{"compound": "W3MoN6", "space_group": "P63/mcm", "system": "rich: N", "method": "DFT (PBEsol)", "E_surf for the lowest-energy termination of the most easily formed face in the N-rich limit [J m⁻²]": 2.20}
{"compound": "LiTlBa₂Mg₄W₂O₂₄P₄", "space_group": "C2", "method": "r2SCAN meta-GGA", "incompressibility [GPa]": 77}
{"compound": "Mo₂CuCsO₈(112̄0) surface", "space_group": "P3̄", "system": "on: anion", "method": "r2SCAN+U", "E_ads(H) on an anion [eV]": -2.04}
{"compound": "AlSbTeO₆", "space_group": "P312", "method": "r2SCAN+D4", "mass density [g/cm3]": 6.01, "energy above the convex hull of competing phases [meV atom⁻¹]": 127}